Computed values

Calculations on a Zn atom (bonded to 4 O; 2.70 Å from the defect) at interstitial H (charge -1; as H on metal; nearest metals Zn at 1.5 Å, Zn at 2.0 Å, Zn at 2.7 Å, Zn at 2.8 Å and Zn at 3.0 Å) in amorphous oxide of Ga and Zn in the atomic ratio 1:5 with r²SCAN (remark: not checked against measurements; a learned potential made the glass; usually not the lowest form at this charge; without the cell's charged background, about 0.2 eV higher per unit of positive charge; with the core hole its sign may differ) yield a Zn 1s XPS binding energy shift (initial-state approximation) referenced to the mean of all Zn sites in the defect-free film of -0.08 eV and an initial-state contribution to the Zn 1s binding energy shift, referenced to the same atom with no defect present of 0.04 eV. Calculations on an O vacancy near the interface of amorphous Y2O3 on amorphous SiO2 (2.7 Å into the amorphous Y2O3 from interface 1, at a site bonded to 4 Y) with HISS (remark: one site in one model; not converged with the cell's size; the same calculation in HSE06 missed its lab check) yield an effective correlation energy U (negative for negative-U behavior), charge state -1 of 0.68 eV. With r2SCAN+rVV10, we obtain for an O atom (in CO; bonded to C) of the adsorbed product of the step W(CO)6 → W(CO)5* + CO* on bare Ir(111) (coverage 0.98 per nm²) (remark: the product may have lower forms) a bonded O–C distance of 1.15 Å and a height relative to the topmost heavy atom of the surface before adsorption of 3.2 Å. With HSE06 on r2SCAN geometries, we obtain for a Zn atom (bonded to 4 O; 2.21 Å from the defect) at an O vacancy (charge +2; the missing O was bonded to 2 Ga and 2 Zn; nearest metals Ga at 2.1 Å, Zn at 2.2 Å, Ga at 2.4 Å, Ga at 3.5 Å and Zn at 3.5 Å) in amorphous oxide of Ga and Zn in the atomic ratio 2:1 (remark: such values missed their lab check; a learned potential made the glass; includes a lasting rearrangement of the glass) a ⁶⁷Zn NMR quadrupolar coupling parameter C_Q of 30.1 MHz. Calculations on a Ga atom (with a share of the trapped electrons; neighbours O at 1.82, 1.88 and 1.94 Å; nearest metal Zn at 2.45 Å; 1.28 Å from the defect) at an O vacancy (charge 0; the missing O was bonded to 1 In, 1 Ga and 2 Zn; nearest metals Ga at 1.3 Å, Zn at 1.8 Å, Zn at 1.9 Å, In at 2.4 Å and In at 3.3 Å) in amorphous multicomponent oxide with In, Ga and Zn cations in a mole ratio of 2:3:1 with HSE06 ΔSCF on r2SCAN geometries (remark: not checked against measurements; a learned potential made the glass) yield a Ga 2p XPS binding energy shift vs. the mean over Ga atoms in the defect-free film of -0.26 eV. With rev-vdW-DF2, we obtain for the reaction HfCl4* + SiH3* → HfCl3* + SiH3Cl* on Si-terminated HfSi(210) (axes b < c < a) a stretched Hf-Cl bond length in the TS geometry (bond breaking) of 3.21 Å, a forming Cl-Si bond distance at the TS of 3.08 Å, an imaginary frequency of the transition state (magnitude, rigid slab) of 73 cm^-1, a net QTAIM charge on the adsorbate in the transition state of -1.22 e and a zero-point energy contribution to the forward activation barrier of 0.01 eV. With RPBE//rev-vdW-DF2, we obtain for the reaction H2O* → OH* + H* on Mo(110) precovered with 1.7 PhEt per nm² (1.75 nm² cell, PhEt: ethylbenzene) (remark: the search may have missed a lower arrangement of the layer) a barrier height from the adsorbed reactant to the transition state of 0.75 eV and a reverse activation barrier from the separately adsorbed products of 1.77 eV. Calculations on the Mn_W+O_Se complex, two substituents on neighbouring sites, in isolated free-standing monolayer 2H-WSe2 with rev-vdW-DF2 (remark: its spin or shape changed in this method; not checked against measurements) yield a formation energy when neutral (from α-Mn, O2 gas, bcc W and solid Se) of -0.44 eV. With ωB97M-V//ωB97X-D3(BJ), we obtain for dissociative electron attachment to gas-phase Fe(CO)3(py) yielding Fe(CO)3⁻ and pyridine (py: pyridine) (remark: not checked against measurements; a ground state's spin is unsure) a thermochemical threshold at 0 K of -0.04 eV. Calculations on tin interstitial in amorphous Ni50Zr50 (relaxation started from the biggest holes in the network, averaged over sites) with r²SCAN (remark: not checked against measurements; a learned potential made the glass) yield a solution energy referenced to bulk Sn of -0.48 eV. With r2SCAN ΔSCF on r2SCAN+rVV10 geometries, we obtain for a surface N atom (bonded to 5 Ti, and to B of the adsorbate; level with the adsorbate-free surface's top heavy atom) beside the adsorbed product of the step BCl3 → BCl2* + Cl* on pristine TiN (100) facet (adsorbate coverage of 0.86 per nm²) (remark: its lab check passed, but had no case like this; the product may have lower forms) a N 1s core-level binding energy (CLBE, Fermi-level reference, aligned to one measured peak) of 397.52 eV, a N 1s binding energy shift relative to the substrate peak of 0.30 eV, an initial-state part of BE(N 1s) − BE(substrate N 1s) of 0.04 eV and a final-state term of ΔEB(N 1s) relative to the substrate peak of 0.26 eV. Calculations on two GaSe-type In2SeTe layers, Se-In-In-Te (from the bottom) on Te-In-In-Se (from the bottom), AbbA BccB stacked (atomic planes listed from the bottom, A/B/C for anions and a/b/c for cations) with rev-vdW-DF2 with spin-orbit coupling (remark: not checked against measurements) yield a valence-band maximum (VBM) at Γ vs. vacuum above the slab of -5.168 eV, a projected weight of the highest-energy valence band state on layer 1 from the bottom of 100 %, a projected weight of the highest-energy valence band state on layer 2 from the bottom of 0.00 %, a zone-center conduction-band minimum (CBM) measured from the upper-surface vacuum level of -4.554 eV, a CBM weight on layer 1 from the bottom of 44 % and a CBM weight on layer 2 from the bottom of 56 %. Calculations on the reaction P-O + HCl → P-Cl + H-O of one molecule with one P-O bond in Si28B6P4O75 model of BPSG with three B and two P for every 14 Si (at one 1.57 Å bond picked for a low transition state, with the attacked P bonded to 4 O, and the leaving O to 1 P and 1 Si at an angle of 151° to the bond, before the molecule comes) with r2SCAN+rVV10 (remark: the glass is a bond-switching model) yield a Bader charge on P at the site of attack of 3.77 e and a partial charge (Bader) on the leaving O of -1.60 e. With r²SCAN, we obtain for Cd on Ni's site in NiAl (Pm-3m) (rich limits set by the pure elements or spontaneous vacancies, ignoring other compounds) (remark: not checked against measurements) a heat of solution of bulk cadmium at the Ni-rich limit of 2.79 eV and a heat of solution of bulk cadmium at the Al-rich limit of 1.73 eV. Calculations on the reaction Si-H* + Ge2H6 → Si-GeH3* + GeH4 (ligand exchange on a hydrogen-ended surface; GeH3 = germyl) on Si(100)-(2×1), with one H on each dimer atom (1.18 nm² cell) with HSE06-D3(BJ)//r2SCAN+rVV10 with a ωB97M-V cluster correction (remark: not checked against measurements) yield an E(pre-reaction complex) − E(surface) − E(gas-phase reactant) of -0.51 eV, a ΔE_rxn (separated reactants → separated products) of 1.15 eV, an energy change on going from infinitely separated reactants to surface-bound products, before any desorb of 0.91 eV and a desorption energy E_des of the gaseous product of 0.23 eV. With r2SCAN+rVV10//rev-vdW-DF2, we obtain for the reaction Al(CH3)2Cl* → Al(CH3)Cl* + CH3* on Al/Cu-terminated η2-CuAl(001) (axes b < c < a) (remark: this method puts whole depositions too far uphill) a ΔE of reaction with adsorbates at infinite separation of 0.09 eV. With rev-vdW-DF2, we obtain for the reaction Rh(cod)(Cp)* → Rh(Cp)* + cod* on Rh(111) precovered with 5.1 H per nm² (1.57 nm² cell, cod: 1,5-cyclooctadiene) (remark: this method missed its lab check on clean surfaces' barriers; DFT didn't follow the whole path) a barrier height from the adsorbed reactant to the transition state of 1.63 eV. Calculations on the band of the bend of OH bonded to three La (the highest in wavenumber of 4 such; one mode per cell) at the reacting site before the step O-H* + HfCl4 → O-HfCl3* + HCl on hydroxylated hexagonal La2O3(0001) surface with 10.0 OH/nm² (1.2 nm² surface cell) with PBEsol (remark: not checked against measurements; one of several forms of this termination) yield an absolute IR intensity A per cell (E-field perpendicular to the surface) of 0.6 km/mol. With DD-PBE0 on HSE06 geometries, we obtain for a nearest-neighbor Mg_Al–Y_Al pair in 2H-AlN (charge 0, spin 1/2, about Cs symmetry, nucleus: Mg with 4 N at 1.98 to 2.12 Å, part of the defect, 2.12 Å from the atom with the most spin) (remark: the isotropic part lacks core polarization) an isotropic hyperfine constant a(²⁵Mg) of 4.10 MHz and a ²⁵Mg axial hyperfine parameter b (A∥ = a + 2b) of -0.51 MHz. With binary-encounter-Bethe (BEB) theory on G0W0 levels//ωB97X-D3(BJ), we obtain for gaseous InMe2(AsH3) (name: (arsine)dimethylindium) (remark: not checked against measurements) a total electron-impact ionization cross section at 50 eV of 17.1 Å², a total electron-impact ionization cross section at 70 eV of 17.5 Å², a total electron-impact ionization cross section at 100 eV of 16.6 Å², a total electron-impact ionization cross section at 200 eV of 12.8 Å², a total electron-impact ionization cross section at 500 eV of 7.46 Å² and a total electron-impact ionization cross section at 1000 eV of 4.53 Å². Calculations on H transfer from adsorbed CH3CCH2 to the Si/Ti-terminated C54-TiSi2(131) surface (unit cell with a < b < c) to give CH3CCH* and H* with rev-vdW-DF2 (remark: not checked against measurements) yield a ΔE of reaction with adsorbates at infinite separation of -0.07 eV. Calculations on a nearest-neighbor Cl_C–N_i pair in 4H-SiC (4H polytype, charge -1, spin 1/2, on the hexagonal site of C, about Cs symmetry, nucleus: Si with 3 C at 1.90 Å, 1 Cl at 1.94 Å and 3 Si at 2.51 Å, with the most spin) with r2SCAN on HSE06 geometries yield a site spin magnetisation (Voronoi-cell integration) of 0.277 electrons. Calculations on an extra Mo atom in amorphous GeS2 (charge +3, mean over cells' lowest sites) with r²SCAN (remark: this method missed its lab check; a learned potential made the glass; the guest binds to a flaw of the glass in some cells) yield a first-neighbour distance of the Mo atom of 2.26 Å. Calculations on P on Si's site in beta-Si3N4 (P63/m) (charge -3, P relaxed off the site, like an interstitial beside a vacancy) with PBEsol yield an on-site spring constant k_min of phosphorus in the most compliant direction of 9.7 eV/Å², an on-site force constant of P along the intermediate principal axis of 17.0 eV/Å² and an on-site force constant of P along the stiffest direction of 25.7 eV/Å².